Calculated properties

| crystal | symmetry | theory | remark | result |
|---|---|---|---|---|
| MnPd5Sb | P4/mmm | r2SCAN | - | plasma energy 4.90 eV; root-mean-square Fermi velocity 7.69 ×10⁵ m/s; ρ0 × λ 16.6 ×10⁻¹⁶ Ω m²; lowest plasma frequency ωp 4.54 eV; highest plasma frequency ωp in any direction 5.54 eV; resistivity × MFP along the best axis 13.3 ×10⁻¹⁶ Ω m² |
| Tl5I5Cl | C2/m | r2SCAN+rVV10 | - | volume 40.3 Å³/atom |
| Cs2RuCl6 | Fm-3m | r2SCAN+rVV10 | - | zz component of the Cs electric-field-gradient tensor in its principal axis system -1.47 ×10²¹ V/m²; ηQ(Cs) 0.44; unsigned quadrupole coupling constant (QCC) of Cs 0.122 MHz; highest pure quadrupole resonance frequency of cesium 0.026 MHz; zz component of the Ru electric-field-gradient tensor in its principal axis system 21.2 ×10²¹ V/m²; ηQ(Ru) 0.14 |
| LaSi3 | P63/mmc | r2SCAN | - | La-5d N(EF) per eV per La atom 0.33; La-4f N(EF) per eV per La atom 0.15; Si-3p N(EF) per eV per Si atom 0.21 |
| KPuO2(CO3) | P63/mmc | r2SCAN shifted to the HSE06 gap | - | refractive index in the long-wavelength limit 1.71; electronic part of the relative permittivity (εel) 2.93; RI at 589 nm 1.73; Δn(λ → ∞) 0.178; optical birefringence at 589 nm 0.185; νd 65 |
| CuAl2-type Ta2Ni | - | r2SCAN | - | R at λ = 450 nm 51 %; R at λ = 550 nm 58 %; R at λ = 633 nm 59 %; R at λ = 650 nm 59 % |
| Ni2PdGa | P4/mmm | r2SCAN | - | ε2^inter(3 eV) 10; ε2^inter(5 eV) 6.7 |
| Rb2K4Co2O5 | P42/mnm | r2SCAN+U | - | electron occupation of the 4p subshell per rubidium atom 6.0; centre of gravity of the occupied Rb 4p states with respect to the top of the valence band -11.70 eV; electron occupation of the 3p subshell per potassium atom 5.9; centre of gravity of the occupied K 3p states with respect to the top of the valence band -13.63 eV; electron occupation of the 3d subshell per cobalt atom 7.2; centre of gravity of the occupied Co 3d states with respect to the top of the valence band -2.97 eV |
| TaW3 | Cmcm | r2SCAN | - | heat of formation -0.09 eV atom⁻¹ |
| CaLa3S4 | Cmmm | r2SCAN | - | R at λ = 450 nm 15 %; R at λ = 550 nm 16 %; R at λ = 633 nm 29 %; R at λ = 650 nm 36 % |
| TcI2F2 | Immm | r2SCAN+rVV10 shifted to the HSE06 gap | - | refractive index in the long-wavelength limit 2.50; electronic part of the relative permittivity (εel) 6.25; RI at 589 nm 2.80; Δn(λ → ∞) 0.807; optical birefringence at 589 nm 1.155; direct-transition absorption onset at α = 1 × 10⁴ cm⁻¹ 1.96 eV |
| Sc3RhAl3Ge2 | P-62m | r2SCAN | metallic, and in good metals electrons carry most of the heat | B/G ratio 1.37; vl 6.73 km/s; transverse elastic wave velocity vt 4.09 km/s; mean sound speed 4.52 km/s; Debye temp. 520 K; amorphous limit of the lattice thermal conductivity 1.2 W/(m K) |
| Ca4Pd3Zn | I4/mcm | r2SCAN | - | volume 22.3 Å³/atom |
| Ra3P6O6N8 | P-3 | r2SCAN + SOC | - | r2SCAN gap with SOC 5.04 eV |
| ordered CdTe0.25Se0.25S0.5 | I-42m | r2SCAN+rVV10 | - | electron occupation of the 4p subshell per selenium atom 5.2; centre of gravity of the occupied Se 4p states with respect to the top of the valence band -2.07 eV; electron occupation of the 3p subshell per sulfur atom 5.2; centre of gravity of the occupied S 3p states with respect to the top of the valence band -2.38 eV |
| Rb8PaO6 | R-3 | r2SCAN+rVV10 | - | density of states at the Fermi level with spin-orbit coupling 0.12 per eV per atom |